We ran LAK on a Br atom occupying a Se lattice site (site 1 of 4) in 4Ha-NbSe2 (1 of 24 replaced) and found that its density of states within about 0.4 eV of the Fermi energy is 0.695 states/eV per atom.
When a (10-10)-oriented surface of Y3CuGa2Al3 intermetallic in P-62m (film thickness 6.0 Å) is calculated with vdW-DF2, the density of states within about 0.2 eV of the Fermi energy is 0.858 states/eV per atom.
When the strontium copper germanide SrCuGe in I41md is calculated with optB88-vdW, the density of states within about 0.2 eV of the Fermi energy is 0.478 states/eV per atom.
We ran rev-vdW-DF2 on a sheet of Hf2ZrTi2S10 in C2/m (2 layers) and found that its energy of cleavage is 0.4 J/m^2.
We ran DFT-PBEsol on a (10-10)-oriented surface of Zr2VFe3 intermetallic in P63/mmc (film thickness 4.3 Å) (remark: doubtful) and found that its electron work function is 3.5 eV.
We ran rev-vdW-DF2 on a 2D form of MoS4Te2W2 in Cm (1L) (remark: doubtful) and found that its electron affinity is 3.5 eV.
We ran vdW-DF3-opt1 on a film with its surfaces parallel to the (100) planes of cesium silver bromide CsAgBr2 (approximately 10 Å thick, with Cu on the outermost Ag sites) and found that its ionisation energy is 4.9 eV.
When Ni3CoPt2 intermetallic in Pm is calculated with DFT-HSE06 (remark: doubtful: it includes the strain energy of another functional's geometry), the formation enthalpy is -0.3 eV/atom.